First-principles data

With r²SCAN, we obtain for ordered TiNi2Ga0.5Al0.5 (space group P4/mmm) an elastic shear modulus of 64.4 GPa, a Young's modulus of elasticity of 173 GPa, a lateral contraction ratio ν of 0.34, a theoretical density of 7.12 g/cc, a bulk modulus of 183 GPa and an A^U of 1.5.
With r²SCAN, we obtain for Cu5Zn3 (space group Cmmm) an elastic shear modulus of 40.2 GPa, a Young's modulus of elasticity of 110 GPa, a lateral contraction ratio ν of 0.37, a theoretical density of 8.75 g/cc, a bulk modulus of 140 GPa and an A^U of 6.3.
Calculations on HfZrRuIr (space group F-43m) with r²SCAN yield an elastic shear modulus of 58.8 GPa, a Young's modulus of elasticity of 160 GPa, a lateral contraction ratio ν of 0.36, a theoretical density of 13.4 g/cc, a bulk modulus of 197 GPa and an A^U of 0.44.
With r²SCAN, we obtain for ZrFeSi2 (space group Cmce) an elastic shear modulus of 105 GPa, a Young's modulus of elasticity of 251 GPa, a lateral contraction ratio ν of 0.20, a theoretical density of 5.88 g/cc, a bulk modulus of 139 GPa and an A^U of 0.10.
With r²SCAN, we obtain for ZnGa2Se3S (space group P1) an elastic shear modulus of 28.5 GPa, a Young's modulus of elasticity of 71.0 GPa, a lateral contraction ratio ν of 0.24, a theoretical density of 4.81 g/cc, a bulk modulus of 45.8 GPa and an A^U of 0.87.
Calculations on NbFeAl (space group Imma) with r²SCAN yield an elastic shear modulus of 108 GPa, a Young's modulus of elasticity of 265 GPa, a lateral contraction ratio ν of 0.23, a theoretical density of 6.69 g/cc, a bulk modulus of 162 GPa and an A^U of 0.09.
With r²SCAN, we obtain for CaYIr4 (space group F-43m) an elastic shear modulus of 76.6 GPa, a Young's modulus of elasticity of 204 GPa, a lateral contraction ratio ν of 0.33, a theoretical density of 14 g/cc, a bulk modulus of 199 GPa and an A^U of 0.18.
Calculations on Hf2Ta2C3 (space group C2/m) with r²SCAN yield an elastic shear modulus of 156 GPa, a Young's modulus of elasticity of 383 GPa, a lateral contraction ratio ν of 0.22, a theoretical density of 13.5 g/cc, a bulk modulus of 229 GPa and an A^U of 0.24.